Relaxed structures from a DFT study of Al(CH3) adsorbed on Rh(100)

They can include metastable forms and reference structures, such as a clean host or a free molecule. Learned potentials proposed many of the starting structures, and made any amorphous part.

A slab (AlCH3Rh80), relaxed in rev-vdW-DF2 with the first 48 atoms held:
85
Lattice="10.7803 0 0 0 10.7803 0 0 0 25" pbc="T T F"
Rh 0 0 6
Rh 2.695 0 6
Rh 5.39 0 6
Rh 8.085 0 6
Rh 0 2.695 6
Rh 2.695 2.695 6
Rh 5.39 2.695 6
Rh 8.085 2.695 6
Rh 0 5.39 6
Rh 2.695 5.39 6
Rh 5.39 5.39 6
Rh 8.085 5.39 6
Rh 0 8.085 6
Rh 2.695 8.085 6
Rh 5.39 8.085 6
Rh 8.085 8.085 6
Rh 1.347 1.347 7.906
Rh 4.043 1.347 7.906
Rh 6.738 1.347 7.906
Rh 9.433 1.347 7.906
Rh 1.347 4.043 7.906
Rh 4.043 4.043 7.906
Rh 6.738 4.043 7.906
Rh 9.433 4.043 7.906
Rh 1.347 6.738 7.906
Rh 4.043 6.738 7.906
Rh 6.738 6.738 7.906
Rh 9.433 6.738 7.906
Rh 1.347 9.433 7.906
Rh 4.043 9.433 7.906
Rh 6.738 9.433 7.906
Rh 9.433 9.433 7.906
Rh 0 0 9.811
Rh 2.695 0 9.811
Rh 5.39 0 9.811
Rh 8.085 0 9.811
Rh 0 2.695 9.811
Rh 2.695 2.695 9.811
Rh 5.39 2.695 9.811
Rh 8.085 2.695 9.811
Rh 0 5.39 9.811
Rh 2.695 5.39 9.811
Rh 5.39 5.39 9.811
Rh 8.085 5.39 9.811
Rh 0 8.085 9.811
Rh 2.695 8.085 9.811
Rh 5.39 8.085 9.811
Rh 8.085 8.085 9.811
Rh 1.35 1.348 11.738
Rh 4.043 1.348 11.742
Rh 6.735 1.348 11.738
Rh 9.433 1.348 11.732
Rh 1.339 4.034 11.725
Rh 4.043 4.042 11.739
Rh 6.746 4.034 11.725
Rh 9.433 4.045 11.738
Rh 1.347 6.738 11.739
Rh 4.043 6.738 11.737
Rh 6.738 6.738 11.739
Rh 9.433 6.738 11.742
Rh 1.339 9.441 11.725
Rh 4.043 9.433 11.739
Rh 6.746 9.441 11.725
Rh 9.433 9.43 11.738
Rh 0.001 -0.001 13.557
Rh 2.691 -0.001 13.559
Rh 5.394 -0.001 13.559
Rh 8.085 -0.001 13.557
Rh 0.001 2.696 13.557
Rh 2.691 2.696 13.559
Rh 5.394 2.696 13.559
Rh 8.085 2.696 13.557
Rh 0.001 5.386 13.559
Rh 2.692 5.388 13.572
Rh 5.393 5.387 13.572
Rh 8.084 5.386 13.559
Rh 0.001 8.089 13.559
Rh 2.692 8.088 13.572
Rh 5.393 8.088 13.572
Rh 8.084 8.089 13.559
Al 4.044 6.738 15.277
C 4.044 6.741 17.24
H 3.613 5.804 17.622
H 5.071 6.837 17.622
H 3.447 7.583 17.62

A slab (AlCH3Rh80), relaxed in rev-vdW-DF2 with the first 48 atoms held:
85
Lattice="10.7803 0 0 0 10.7803 0 0 0 25" pbc="T T F"
Rh 0 0 6
Rh 2.695 0 6
Rh 5.39 0 6
Rh 8.085 0 6
Rh 0 2.695 6
Rh 2.695 2.695 6
Rh 5.39 2.695 6
Rh 8.085 2.695 6
Rh 0 5.39 6
Rh 2.695 5.39 6
Rh 5.39 5.39 6
Rh 8.085 5.39 6
Rh 0 8.085 6
Rh 2.695 8.085 6
Rh 5.39 8.085 6
Rh 8.085 8.085 6
Rh 1.347 1.347 7.906
Rh 4.043 1.347 7.906
Rh 6.738 1.347 7.906
Rh 9.433 1.347 7.906
Rh 1.347 4.043 7.906
Rh 4.043 4.043 7.906
Rh 6.738 4.043 7.906
Rh 9.433 4.043 7.906
Rh 1.347 6.738 7.906
Rh 4.043 6.738 7.906
Rh 6.738 6.738 7.906
Rh 9.433 6.738 7.906
Rh 1.347 9.433 7.906
Rh 4.043 9.433 7.906
Rh 6.738 9.433 7.906
Rh 9.433 9.433 7.906
Rh 0 0 9.811
Rh 2.695 0 9.811
Rh 5.39 0 9.811
Rh 8.085 0 9.811
Rh 0 2.695 9.811
Rh 2.695 2.695 9.811
Rh 5.39 2.695 9.811
Rh 8.085 2.695 9.811
Rh 0 5.39 9.811
Rh 2.695 5.39 9.811
Rh 5.39 5.39 9.811
Rh 8.085 5.39 9.811
Rh 0 8.085 9.811
Rh 2.695 8.085 9.811
Rh 5.39 8.085 9.811
Rh 8.085 8.085 9.811
Rh 1.345 1.347 11.733
Rh 4.046 1.347 11.74
Rh 1.352 4.042 11.729
Rh 4.037 4.048 11.721
Rh 6.738 4.04 11.741
Rh 9.445 4.051 11.711
Rh 1.349 6.736 11.724
Rh 4.043 6.734 11.729
Rh 6.738 6.741 11.733
Rh 9.433 6.74 11.729
Rh 1.345 9.433 11.729
Rh 4.034 9.42 11.711
Rh 9.429 9.437 11.731
Rh 6.739 1.347 11.777
Rh 9.423 1.341 11.754
Rh 6.744 9.443 11.754
Rh 8.091 8.064 13.549
Rh 0.022 10.775 13.549
Rh 0.008 2.704 13.552
Rh 2.681 2.7 13.556
Rh 5.349 2.736 13.599
Rh 8.122 2.738 13.581
Rh 0 5.39 13.553
Rh 2.694 5.391 13.555
Rh 5.386 5.404 13.556
Rh 8.094 5.395 13.552
Rh 0.006 8.079 13.55
Rh 2.696 8.085 13.553
Rh 5.382 8.078 13.552
Rh 5.347 10.744 13.581
Rh 2.691 10.772 13.552
Rh 8.15 10.716 13.737
Al 6.729 1.356 15.059
C 8.202 10.663 15.918
H 9.252 0.12 16.141
H 7.957 9.616 16.142
H 7.634 0.461 16.702
